{"compound": "Zr2Sn3S7Se3", "space_group": "Cm", "method": "r2SCAN+D3(BJ)", "electron effective mass m* [m_e]": 0.85}
{"compound": "orthorhombic As1 Ga5 N2 P2", "space_group": "Imm2", "method": "GGA-PBEsol", "electron effective mass m* [m_e]": 0.07}
{"compound": "rhombohedral Cs1 O1 Rb1", "space_group": "R3m", "method": "r²SCAN", "remark": "doubtful: it relaxed to a cell whose proportions differ from the given one's by over 8%", "electron effective mass m* [m_e]": 0.38}
{"compound": "triclinic Cd3 Hg1 S4 Se2 Zn2", "space_group": "P1", "method": "GGA-PBEsol", "electron effective mass m* [m_e]": 0.08}
{"compound": "CdZn4S2Se3", "space_group": "R3m", "method": "optB86b-vdW", "electron effective mass m* [m_e]": 0.11}
{"compound": "orthorhombic S3 Ti1", "space_group": "Cmcm", "system": "two-dimensional (2D) nanosheet, 3 layers", "method": "r2SCAN+D3(BJ)", "electron effective mass m* [m_e]": 0.63}
{"compound": "monoclinic Ba1 O3 Sb1", "space_group": "C2/m", "method": "rVV10", "remark": "doubtful", "electron effective mass m* [m_e]": 0.28}
{"compound": "SnGeS2Se2", "space_group": "P1", "method": "rev-vdW-DF2", "electron effective mass m* [m_e]": 0.32}
{"compound": "monoclinic F6 Sr1 Te1", "space_group": "C2/m", "method": "r²SCAN", "remark": "doubtful", "electron effective mass m* [m_e]": 1.19}
{"compound": "rhombohedral Cd3 Mg2 S1 Te4", "space_group": "R3m", "method": "r²SCAN", "electron effective mass m* [m_e]": 0.15}
{"compound": "monoclinic Br1 I1 Mg2 Se1", "space_group": "C2/m", "method": "MS0", "remark": "doubtful", "electron effective mass m* [m_e]": 0.41}
{"compound": "cubic O8 Sn1 Zn6", "space_group": "Fm-3m", "method": "GGA-PBEsol", "electron effective mass m* [m_e]": 0.20}
{"compound": "monoclinic Cd1 Pb3 Se1 Te3", "space_group": "Cm", "method": "r²SCAN", "electron effective mass m* [m_e]": 0.20}
{"compound": "Hf2S3Se", "space_group": "Pm", "system": "sheet, 1 layer", "method": "MGGAC", "remark": "doubtful", "electron effective mass m* [m_e]": 0.45}
{"compound": "PbSbO2I", "space_group": "Cmcm", "method": "GGA-PBEsol", "remark": "doubtful: two programs disagree under PBEsol", "electron effective mass m* [m_e]": 0.41}
{"compound": "orthorhombic N2 Nb1 O1 Y1", "space_group": "Pmc2_1", "method": "GGA-PBEsol", "electron effective mass m* [m_e]": 1.00}